When the band of the symmetric C-H stretch of CH2 bonded to C and N (mixed with the symmetric C-H stretch of CH3 bonded to N; one mode per cell) at the reacting site before the step N-Hf(NH2)(NEtMe)2* + NH3 → N-Hf(NH2)2(NEtMe)* + HNEtMe (earlier: Hf(NEtMe)4 binds at N-H and loses NEtMe as HNEtMe, then NH3 replaces the grafted group's NEtMe with NH2, releasing HNEtMe) on NH2/NH-terminated β-Si3N4(0001) (6.0 NH2 nm⁻², 6.0 NH nm⁻²) (computational cell 1.5 nm² in area) is calculated with rev-vdW-DF2 (remark: such values missed their lab check in r2SCAN+rVV10), the harmonic wavenumber is 2807 cm-1.

We ran r2SCAN+rVV10 on the band of the symmetric C-H stretch of CH3 bonded to O (one mode per cell) at the reacting site after the step Si-H* + Hf(MeCp)2Me(OMe) → Si-Hf(MeCp)2(OMe)* + CH4 on Si(100)-(2×1) with the dangling bond of each dimer atom saturated by H (computational cell 1.2 nm² in area) (remark: the product may have lower forms) and found that its harmonic wavenumber is 2951 cm-1, its anharmonic wavenumber (Morse estimate) is 2814 cm-1 and its harmonic wavenumber with D in place of H is 2113 cm-1.